formula	functional	remark	result
the reaction Rh(CH2CHCHCH2)(Cp)* + O* → Rh(cyclo[CCHCHCHCH])(CH2CHCHCH2)* + OH* on Rh(111)	harmonic transition-state theory on optB88-vdW//rev-vdW-DF2	the same calculation in rev-vdW-DF2 missed its lab check on barriers	200 °C forward rate constant per site at unit coverages, log10(k/s⁻¹) 0.6; 300 °C forward rate constant per site at unit coverages, log10(k/s⁻¹) 2.8; 400 °C forward rate constant per site at unit coverages, log10(k/s⁻¹) 4.3; base-10 logarithm of the per-site reverse rate constant in s⁻¹ at 300 °C and unit coverages -1.6
CH₃N* dissociation to CH₂N* + H* at the (110) surface of molybdenum	harmonic transition-state theory on r2SCAN+rVV10//rev-vdW-DF2	the same calculation in rev-vdW-DF2 missed its lab check on barriers	log10 of the forward rate constant in s⁻¹ at 200 °C 8.4; log10 of the forward rate constant in s⁻¹ at 300 °C 9.0; log10 of the forward rate constant in s⁻¹ at 400 °C 9.5; base-10 logarithm of the per-site reverse rate constant in s⁻¹ at 300 °C and unit coverages 6.9
CH₃CH₂CH₃* dissociation to CH₃CH₂CH₂* + H* at the (0001) surface of ruthenium	harmonic transition-state theory on RPBE//rev-vdW-DF2	the reactant is unbound in this method, so this means little	log10 of the forward rate constant in s⁻¹ at 200 °C 3.5; log10 of the forward rate constant in s⁻¹ at 300 °C 5.0; log10 of the forward rate constant in s⁻¹ at 400 °C 6.1
dissociation of Mo(NH)Br₃* into MoBr₃* and NH* on Mo/N-terminated β-Mo₂N(001)	harmonic transition-state theory on r2SCAN+rVV10//rev-vdW-DF2	the same calculation in rev-vdW-DF2 missed its lab check on barriers; the program warned about an electronic state; a reactant or product has no intact minimum	log10 of the forward rate constant in s⁻¹ at 200 °C 2.0; log10 of the forward rate constant in s⁻¹ at 300 °C 4.0; log10 of the forward rate constant in s⁻¹ at 400 °C 5.3